DFT results

r²SCAN gives Pr4Mg5Ge6 in Cmc21, #36 an elastic constant (C11) of 131 GPa, an elastic constant (C12) of 39.0 GPa, an elastic constant (C13) of 33.0 GPa, an elastic constant (C22) of 122 GPa, an elastic constant (C23) of 25.7 GPa and an elastic constant (C33) of 124 GPa.
r2SCAN+U predicts that Eu2PI in R-3m has a mean spins with what they induce (Eu) of 6.97 μB.
r²SCAN predicts that SrUO4 in R-3m, #166 has a mean Bader basin volume (Sr) of 15.7 Å³, a mean Bader basin volume (U) of 13.8 Å³ and a mean Bader basin volume (O) of 13.2 Å³.
r²SCAN predicts that Rh2BiSb in P-6m2, #187 has a width of hyperbolic range of 0.00 eV and a mean interband ε2 from 800 to 2500 nm of 26.
r²SCAN gives TiNi4Rh in F-43m a mean spins with what they induce (Ti) of 0.41 μB, a mean spins with what they induce (Ni) of 0.46 μB and a mean spins with what they induce (Rh) of 0.48 μB.
r²SCAN gives ZrNiAs in P63/mmc, #194 a plasma frequency of 3.80 eV, a rms Fermi velocity of 3.39 ×10⁵ m/s, a resistivity times mean free path of 13.3 ×10⁻¹⁶ Ω m², a lowest plasma frequency of 3.48 eV, a highest plasma frequency of 4.37 eV and a resistivity times mean free path along best axis of 11.2 ×10⁻¹⁶ Ω m².
r²SCAN gives Ti6AlC4 in Cmcm, #63 a field gradient Vzz (Al) of 1.39 ×10²¹ V/m², a field gradient's asymmetry (Al) of 0.03, a quadrupole coupling size (Al) of 4.94 MHz and a highest NQR line (Al) of 1.48 MHz.
HSE gives BaSr2VF8 in P2/m, #10 a calculated band gap of 3.51 eV.
r²SCAN gives SrYAg2 in P4/mmm, #123 a states at the Fermi level of 0.86 per eV per atom.
r²SCAN gives PdZrF6 in P-31c a bulk over shear modulus of 1.57, a longitudinal sound speed of 3.68 km/s, a transverse sound speed of 2.16 km/s, a mean sound speed of 2.39 km/s, a Debye temperature of 292 K and a minimum lattice thermal conductivity of 0.75 W/(m K).
r2SCAN with spin–orbit coupling predicts that C10H10Br4I2N2O2U in P-1 has a valence spin splitting of 0.00 meV, a valence spin splitting coefficient α of 0.00 eV Å, a conduction spin splitting of 0.00 meV and a conduction spin splitting coefficient α of 0.00 eV Å.
r2SCAN+rVV10 gives Ga(HF2)F2 in C2/c, #15 an electron mass within layers of 0.55 m_e, an electron density of states mass of 0.58 m_e, an effective density of conduction states at 300 K of 1.1e+19 per cm³, a distance to the next conduction band of 2.93 eV, a hole mass of 3.6 m_e and a hole mass within layers of 2.4 m_e.